Calculated properties

Crystal	Case	Method	Remark	Mean oxygen-silicon bond length to the surface [Å]	Mean charge of a molecule's largest adsorbed fragment from Bader analysis [e]	Change in the surface-normal dipole moment per cell compared with the uninhibited surface, positive if its positive end is on the vacuum side [e Å]
a-SiO2 (4.1 OH/nm²)	inhibitor layer of phenol (bound by phenol + OH* → C6H5O* + H2O), A = 1.45 nm², θ = 0.7 molecules nm⁻²	r²SCAN+rVV10	one patch of a glass that a learned potential made; the slab has a lower form; this layer may not form	1.62	-0.80	0.04